Simulation summary

When FePt3Cd2 (space group P4/mmm) is calculated with DFT-PBEsol, the lowest q = 0 optical phonon frequency ν_opt (minus sign if imaginary) is 52.81 cm⁻¹.
We ran PET-OMAD-S (machine-learned potential) on SiSn (space group P-3m1) and found that its lowest q = 0 optical phonon frequency ν_opt (minus sign if imaginary) is 39.87 cm⁻¹.